Computed values

| Crystal | Space group | Case | Theory | Remark | Result |
|---|---|---|---|---|---|
| CH3F adsorbed on Mo(321) | - | - | rev-vdW-DF2 | this method missed its lab check on binding energies | free energy of adsorption with harmonic vibrational contributions at 200 °C and 10 Pa 0.56 eV; free energy of adsorption with harmonic vibrational contributions at 300 °C and 10 Pa 0.76 eV; free energy of adsorption with harmonic vibrational contributions at 400 °C and 10 Pa 0.96 eV |
| the gas-phase reaction Si(SiMe3)Cl3 → SiCl3 + SiMe3 | - | - | a collision-limit estimate on ωB97M(2)//PBE0-D3(BJ) | not checked against measurements | log10(k∞,max/s⁻¹) at 200 °C -19.3; log10(k∞,max/s⁻¹) at 300 °C -12.5; log10(k∞,max/s⁻¹) at 400 °C -7.7 |
| tetragonal ZrO2 | - | K_i defect | HSE06 | a lower state may be missing; the carriers may be the host's own; this method missed its lab check on levels | spectral width of the emission at room temperature (h⁺ capture, initial q = 0) 0.46 eV |
| Cl interstitial in amorphous Ga-Zn-O (Ga:Zn = 1:5) | - | Fermi level at the conduction band minimum, against ½Cl2 | HSE06 (relaxed in HSE06) | a learned potential made the glass; not checked against measurements | standard deviation of the formation energy over sites, charge state -1 0.33 eV |
| amorphous In-Zn oxide (In:Zn = 1:1) | - | O atom (of a hydroxyl; neighbours Zn at 2.14 Å (which has 4 O), In at 2.19 Å (5 O), In at 2.23 Å (6 O); H at 1.022 Å; 1.02 Å from the defect) at interstitial H (charge -1; as a hydroxyl; nearest metals Zn at 2.5 Å, In at 2.6 Å, In at 2.7 Å, Zn at 2.8 Å and In at 2.8 Å) | LAK ΔSCF on r²SCAN geometries | a learned potential made the glass; it may ionize in a larger cell; metals trap two of the electrons, and in HSE06 such forms are almost never as stable as charge +1; includes a lasting rearrangement of the glass; without the cell's charged background, about 0.2 eV higher per unit of positive charge | ΔBE(O 1s) relative to the O mean in the defect-free film 1.02 eV |
| gas-phase reaction PI → P + I | - | - | a collision-limit estimate on PBE0-D3(BJ) | not checked against measurements | log10(k∞,max/s⁻¹) at 200 °C -10.4; log10(k∞,max/s⁻¹) at 300 °C -6.1; log10(k∞,max/s⁻¹) at 400 °C -3.0 |
| amorphous Si3N4 with 4.3×10¹⁴ cm⁻² NH2 and 4.3×10¹⁴ cm⁻² NH | - | reaction [C4H10O3Si]H* + Ru(EtCp)2 → [C4H10O3Si]Ru(EtCp)* + EtCpH (Ru(EtCp)2 = bis(ethylcyclopentadienyl)ruthenium) at a full inhibitor layer of butyltrihydroxysilane (bound by Si(nBu)(OH)3 + NH2* → SiC4H11O3* + NH3; 3.4 per nm²), 1.16 nm² cell | r²SCAN+rVV10 | one patch of a glass that a learned potential made; the slab has a lower form | Bader charge of the reacting O atom at the transition state -1.48 e; Bader charge of the reacting H atom at the transition state 0.42 e; Bader charge of the reacting Ru atom at the transition state 0.78 e; Bader charge of the reacting C atom at the transition state -0.19 e |
| bare Mo(110) versus bare amorphous HfO2 | - | initial uptake of MoOCl4 with no inhibitor, precursor at 10 Pa | transition-state theory on optB88-vdW//r²SCAN+rVV10 (no better than guessing on published processes) | r2SCAN+rVV10 missed its lab check on sticking probabilities; first steps on ideal surfaces, not a film's selectivity; one patch of a glass that a learned potential made; this approach missed its lab check on selectivity; uptake on Mo(110) may be too high; uptake on bare HfO2 may be too high | log10 of the uptake rate on Mo(110) over that on bare HfO2 (250 °C) 0.0; log10 of the uptake rate on Mo(110) over that on bare HfO2 (400 °C) 0.0; log10 of the uptake rate on Mo(110) over that on bare HfO2 (550 °C) 0.0 |
| non-crystalline In–Ga–Zn oxide with [In]:[Ga]:[Zn] = 2:2:1 | - | 28 In atoms, defect-free, quenched sample 7 | r²SCAN with semicore states | such values missed their lab check, which had only other elements; a learned potential made the glass | average absolute nuclear quadrupole coupling constant C_Q of ¹¹⁵In across all sites 239 MHz; magnitude of the ¹¹⁵In quadrupole coupling constant C_Q averaged over the 9 atoms with 5 O nearest neighbors 315 MHz; magnitude of the ¹¹⁵In quadrupole coupling constant C_Q averaged over the 18 atoms with 6 O nearest neighbors 196 MHz |
| monoclinic (P21/c) HfO2 with Sc on 18.8% of the cation sites and compensating vacancies on 4.69% of the O sites | - | stress-free, one quasi-random Hf26Sc6O61 cell | LDA | not checked against measurements; the polar phase is strongly distorted; a more distorted form of the stress-free polar phase is lower | energy above the polar orthorhombic phase (Pca2_1) -45.7 meV per formula unit |
| hydrogenated amorphous silicon carbonitride (SiCN:H) with 21% H (modelled as Si46N32C26H28) | - | one NO molecule, at one cell's bottleneck, in a ring of 9 Si, 4 C and 5 N atoms, centred 1.43 Å from the nearest atom of the undisturbed glass, closest contact N to H 1.84 Å | PBE0-D3(BJ) on r²SCAN+rVV10 geometries | not checked against measurements; the glass is a bond-switching model; the search can miss sites where the gas takes an electron or reacts; for the intact gas, which may also react with the glass | Ea for permeation (highest transition state on the easiest route through the glass vs. the free gas) 1.81 eV; diffusion barrier (highest point on the lowest-barrier path through the glass, relative to the lowest-energy site) 1.81 eV |
| AlN (wurtzite) | - | (0001) film at +1% biaxial strain | r²SCAN+rVV10 | - | average Born dynamical charge of Al transverse to the c axis 2.53 e; average Born effective charge of Al along the c axis 2.70 e; average Born dynamical charge of N transverse to the c axis -2.53 e; average Born effective charge of N along the c axis -2.70 e |
| the gas-phase ion-pair formation e⁻ + MgCp(NCO) → Mg(NCO)⁺ + Cp⁻ + e⁻ | - | - | ωB97M-V//ωB97X-D3(BJ) | not checked against measurements | 0 K thermochemical threshold energy 9.55 eV |
| isolated slab with 6 metal-atom layers built from bulk antipolar Pbca HfO2 in the (100) orientation | - | indexed on a 10.0 × 5.2 × 5.0 Å cell, with 2 NH3 taken up on each face per 26 Å² cell | one-shot HSE06 on r²SCAN+rVV10 orbitals and geometries | not checked against measurements | surface formation energy (mean of both faces, relative to the crystal and free NH3 at 0 K) 0.83 J/m²; total energy referenced to the bulk monoclinic (P21/c) crystal and isolated NH3 molecules at T = 0 K 283.4 meV per cation; bulk energy of the parent phase with respect to monoclinic P21/c bulk 56.9 meV per cation; total-energy change on adsorption per NH3 added to the pristine slab (negative if stabilizing) -0.927 eV |
| Pca2₁ HfO2 with an uncompensated oxygen-vacancy concentration of 3.12% of the O sublattice | - | (111) film at +2% biaxial strain, Hf32O62 cell | HSE06 on r²SCAN+rVV10 geometries | not checked against measurements | calculated VBM–CBM gap (counting any defect levels) 2.07 eV |
| low-density non-crystalline SiO2 | - | one CH4 molecule, at one cell's bottleneck, in a ring of 10 Si and 10 O atoms, centred 2.79 Å from the nearest atom of the undisturbed glass, closest contact H to O 2.42 Å | r²SCAN+rVV10 | not checked against measurements; the glass is a bond-switching model | Ea for permeation (highest transition state on the easiest route through the glass vs. the free gas) -0.01 eV; diffusion barrier (highest point on the lowest-barrier path through the glass, relative to the lowest-energy site) 0.28 eV; zero-point energy correction to the permeation barrier 0.06 eV |
| Si(100)-(2×1) slab fully Cl-capped at the dimers, one Cl per dimer atom | - | etch step Cl2(g) → Cl (held as an anion, near the surface but with no covalent bond to it) + Cl (on a further Si and a further Si), with the surface's Si-Si parted (the first reaction of Cl2 near the Ge-Si back bond of (*Si)2(*SiCl)GeCl; Ge in place of the reacting Si atom), 1.18 nm² cell | RPBE//r²SCAN+rVV10 | r2SCAN+rVV10 missed its lab check on barriers; another bond may react more easily | intrinsic barrier from the adsorbed state 1.39 eV; energy of the TS referenced to the separated reactants 1.50 eV; energy barrier for the back reaction 0.31 eV; overall barrier (largest rise from any state to a later one) 1.50 eV |
| the reaction CH* + O* → OH* + C* on Rh(211) | - | - | harmonic transition-state theory on r²SCAN+rVV10//rev-vdW-DF2 | the same calculation in rev-vdW-DF2 missed its lab check on barriers; the slab's lower magnetic state isn't used | log₁₀(k1/s⁻¹), forward step, per site with θ = 1 for each adsorbed reactant, T = 200 °C 2.8; log₁₀(k1/s⁻¹), forward step, per site with θ = 1 for each adsorbed reactant, T = 300 °C 4.5; log₁₀(k1/s⁻¹), forward step, per site with θ = 1 for each adsorbed reactant, T = 400 °C 5.8; base-10 logarithm of the per-site reverse rate constant in s⁻¹ at 300 °C and unit coverages 1.2 |
| magnesium- and hafnium-codoped wurtzite Al0.67Sc0.33N, with 2.08% and 2.08% of cation sites occupied, respectively | - | stress-free, one quasi-random Al30Sc16HfMgN48 cell, lowest unconstrained path found for polarization reversal in 48 formula units | r²SCAN+rVV10 | not checked against measurements | ferroelectric switching barrier 61.9 meV per formula unit |
| zinc-blende GaAs | F-43m | vacancy of Ga next to interstitial H, charge 0, spin 1, about Cs symmetry, nucleus: As with 3 Ga at 2.44 to 2.47 Å, 3.68 Å from the atom with the most spin | r²SCAN on HSE06 geometries | the ground state is unsure; rough, as it's sensitive to the k-mesh | quadrupole coupling constant e²qQ/h of ⁷⁵As 32.3 MHz |
| rutile TiO2 | P42/mnm | Ga on Ti's site, charge 0, spin 1/2, about C1 symmetry, nucleus: Ga with 6 O at 1.93 to 2.04 Å, part of the defect, 2.04 Å from the atom with the most spin | PBEsol on HSE06 geometries | the isotropic part lacks core polarization | isotropic hyperfine parameter a(⁶⁹Ga) -55.3 MHz; ⁶⁹Ga anisotropic hyperfine parameter b (A∥ = a + 2b) -0.49 MHz |
| aqueous cleavage of the B-O bond of B(OH)2-OSi(OH)3 (a cluster model of borosilicate glass) by water (helped by ethylenediamine) | - | 3 further explicit waters, etchant at 1 mol/L, associative path | PBE0-D3(BJ)/SMD//B3LYP-D4 | this method missed its lab check; the change with temperature is unreliable | log10 of the Eyring rate constant per bond (s⁻¹) at 80 °C and 1 M etchant 6.2 |
| orthorhombic titanium silicide TiSi(1 0 1) surface | Pnma | outer planes as cut: TiSi/Ti/Ti/TiSi at depths of 0.0/1.0/1.4/2.4 Å, axes: 6.5 × 3.6 × 5.0 Å | rev-vdW-DF2 | not checked against measurements | surface formation energy (at mid-range chemical potentials) 2.99 J/m²; surface formation energy (Si-poor limit) 2.87 J/m²; surface formation energy (Si-rich limit) 3.11 J/m² |
| reaction H2O2 + SiH(OH)(SiH3)2 → H2O + Si(OH)2(SiH3)2 in aqueous solution | - | undissociated molecules at 1 mol/L in pure water, no explicit solvent | PBE0-D3(BJ)/SMD//B3LYP-D4 | checked against only a few measurements | ΔG at 25 °C -423.0 kJ/mol |